DFT results

According to PBEsol, Hf2CN [R-3m] (-0.5% biaxial strain in the (0001) plane) has a length of lattice vector a of 3.203 Å, a c of 15.81 Å, a density of 13.58 g/cm3, a mean NN distance of 2.266 Å, a shortest C–neighbor distance in the first coordination shell of 2.261 Å and a distance from C to its farthest first-shell neighbor of 2.261 Å.